formula, case, method, result
gaseous Ag(hfac)(thf), "hfac: hexafluoroacetylacetonato, thf: tetrahydrofuran", PBE0-D3(BJ), "shortest Ag-O distance, centre to ligand 2.149 Å; longest Ag-O bond length, centre to ligand 2.357 Å; intrinsic atomic orbital partial charge on the central silver 0.71 e; QTAIM atomic charge q(Ag) at the central atom 0.70 e"
gaseous Ag(hfac)(py), "hfac: hexafluoroacetylacetonato, py: pyridine", PBE0-D3(BJ), "shortest Ag-O distance, centre to ligand 2.119 Å; longest Ag-O bond length, centre to ligand 2.426 Å; Ag-N bond distance, center to ligand 2.142 Å; intrinsic atomic orbital partial charge on the central silver 0.66 e; QTAIM atomic charge q(Ag) at the central atom 0.64 e"
gaseous Ag(hfac)(PEt3), hfac: hexafluoroacetylacetonato, PBE0-D3(BJ), "shortest Ag-O distance, centre to ligand 2.180 Å; longest Ag-O bond length, centre to ligand 2.329 Å; Ag-P bond distance, center to ligand 2.318 Å; intrinsic atomic orbital partial charge on the central silver 0.56 e; QTAIM atomic charge q(Ag) at the central atom 0.46 e"